formula, space group, system, method, remark, result
Sr4BaZn, P4/mmm, -, WC, -, density of states within about 0.4 eV of the Fermi energy 1.003 states/eV per atom
Pt2In, P-1, -, PBEsol, -, density of states within about 0.4 eV of the Fermi energy 0.398 states/eV per atom; max. Γ phonon freq. (computed cell) 185.1 cm⁻¹
V3Mn2Co, P4/mmm, -, PBEsol, -, density of states within about 0.4 eV of the Fermi energy 0.815 states/eV per atom; spin polarisation of the electronic states near the Fermi level 25.50 %; largest local magnetic moment (spin contribution) 1.102 μ_B
ordered TaTe0.25Se1.75, P3m1, -, r2SCAN+D3(BJ), -, density of states within about 0.4 eV of the Fermi energy 0.486 states/eV per atom; max. Γ phonon freq. (computed cell) 262.1 cm⁻¹
ordered Y2Hf0.5Zr0.5N3, C2/m, "-3.6% (001) biaxial strain, out-of-plane dimension fixed", r2SCAN, -, density of states within about 0.4 eV of the Fermi energy 0.174 states/eV per atom; ΔE vs. the undeformed cell 58.82 meV per atom; mean in-plane stress σ_∥ (positive = tensile) -20.95 GPa
LaBi2Sb, C2/m, -, PBEsol, -, density of states within about 0.4 eV of the Fermi energy 0.542 states/eV per atom
ordered Ta0.5Nb0.5N, P-6, -, PBEsol, -, density of states within about 0.4 eV of the Fermi energy 0.168 states/eV per atom; modulus of rigidity (Hill average) 186.7 GPa; isotropic Young's modulus in the Voigt–Reuss–Hill (VRH) scheme 469.0 GPa; single-crystal elastic constant C11 536.0 GPa; single-crystal elastic constant C12 219.1 GPa; single-crystal elastic constant C13 173.9 GPa
AgPd2Sn, P4/mmm, -, rSCAN, -, density of states within about 0.4 eV of the Fermi energy 0.421 states/eV per atom
Ru4Cu3NiP4, P-43m, using the Ru4NiPd3P4 cell parameters, BEEF-vdW, doubtful, density of states within about 0.4 eV of the Fermi energy 0.487 states/eV per atom
NiCuSn4, P4/mmm, -, LDA (VWN), -, density of states within about 0.4 eV of the Fermi energy 0.426 states/eV per atom
TiNbC, I4_1md, using the TiVC cell parameters, PBEsol, -, density of states within about 0.4 eV of the Fermi energy 0.546 states/eV per atom
ordered TaWSe3Te0.5S0.5, Cm, -, HSE06+D3(BJ), -, density of states within about 0.4 eV of the Fermi energy 0.278 states/eV per atom
TaNb5C3, Cm, -, AM05, -, density of states within about 0.4 eV of the Fermi energy 0.477 states/eV per atom
ZrMo2N3, R32, -, r2SCAN, -, density of states within about 0.4 eV of the Fermi energy 0.468 states/eV per atom
Ag4BC, P4/mmm, -, HSE06, -, density of states within about 0.4 eV of the Fermi energy 0.393 states/eV per atom
Ta2Nb7, C2/m, -, SG4, -, density of states within about 0.4 eV of the Fermi energy 1.376 states/eV per atom
HgGeTe, P3m1, -, optB86b-vdW, -, density of states within about 0.4 eV of the Fermi energy 0.201 states/eV per atom
AlGa2B6, R-3m, -, r2SCAN, -, density of states within about 0.4 eV of the Fermi energy 0.133 states/eV per atom; ΔH_mix relative to AlB2 (P6/mmm) and GaB2 (P6/mmm) 14.60 meV per atom
Mn2PtNi9, P-3m1, -, PBEsol+SOC, -, density of states within about 0.4 eV of the Fermi energy 1.289 states/eV per atom; largest local magnetic moment (spin contribution) 3.337 μ_B; largest single-atom μ_orb (magnitude) 0.113 μ_B
CaZnGa2Al, F222, -, PBEsol, -, density of states within about 0.4 eV of the Fermi energy 0.222 states/eV per atom; max. Γ phonon freq. (computed cell) 293.4 cm⁻¹
AlB2-type hafnium diboride, P6/mmm, -, LDA, -, density of states within about 0.4 eV of the Fermi energy 0.093 states/eV per atom
NbW5, P-1, -, PBEsol, -, density of states within about 0.4 eV of the Fermi energy 0.419 states/eV per atom; max. Γ phonon freq. (computed cell) 276.9 cm⁻¹
W3Zn2CdMg6, Fmmm, -, r2SCAN+SOC, -, density of states within about 0.4 eV of the Fermi energy 0.762 states/eV per atom
niobium monosulfide (NbS), Pnma, using the VS cell parameters, HSE06, -, density of states within about 0.4 eV of the Fermi energy 0.370 states/eV per atom
copper germanium sulfide (Cu2GeS3), P31m, using the Cu2GeSe3 cell parameters, revTPSS, "doubtful: a control may not isolate what it is meant to, or may not be quite as described", density of states within about 0.4 eV of the Fermi energy 0.441 states/eV per atom
Ru2AlGe, P4/mmm, -, WC, -, density of states within about 0.4 eV of the Fermi energy 0.494 states/eV per atom
lithium auride (LiAu), P4/nmm, 2/2 superlattice, vdW-DF2, doubtful: it relaxed to a cell whose proportions differ from the given one's by over 8%, density of states within about 0.4 eV of the Fermi energy 0.072 states/eV per atom
CrCuSi2Te6, R3, -, rVV10, -, density of states within about 0.4 eV of the Fermi energy 0.514 states/eV per atom; spin polarisation of the electronic states near the Fermi level 1.99 %; max. Γ phonon freq. (computed cell) 454.9 cm⁻¹; largest local magnetic moment (spin contribution) 2.947 μ_B; ΔH_mix relative to CrSiTe3 (R-3) and CuSiTe3 (R-3) 12.00 meV per atom
Hf2SiPTe2, P-4m2, -, r2SCAN+D3(BJ), -, density of states within about 0.4 eV of the Fermi energy 0.216 states/eV per atom; max. Γ phonon freq. (computed cell) 383.1 cm⁻¹
CuCo2Ni2, C2/m, -, HSEsol, doubtful: the cell isn't fully relaxed, density of states within about 0.4 eV of the Fermi energy 0.538 states/eV per atom; spin polarisation of the electronic states near the Fermi level -62.39 %; largest local magnetic moment (spin contribution) 2.101 μ_B
ordered TaGe0.25Si1.75, P4mm, -, r2SCAN+SOC, -, density of states within about 0.4 eV of the Fermi energy 0.259 states/eV per atom
Cd3Mn3Se4Te2, P3m1, using the Mg3Mn3Se4Te2 cell parameters, LDA, -, density of states within about 0.4 eV of the Fermi energy 0.463 states/eV per atom; spin polarisation of the electronic states near the Fermi level -69.88 %; largest local magnetic moment (spin contribution) 4.256 μ_B